At the HISS level, Y2Pt2In3 in C2/m, no. 12 shows a calculated band gap of 0.00 eV.
According to GGA-PBEsol, a Rh_Nb center (12-fold site) in Nb5Se4 in I4/m, no. 87 (on 1 of 15 sublattice sites) has a substitution energy of 0.33 eV.